DFT results

With HSE06, we obtain for Pb(Pd) (11-fold site) in Fe2P-type Pd2Ge (5.56% Pb) an average DOS within approximately ±0.4 eV of the Fermi level of 0.196 states/eV per atom.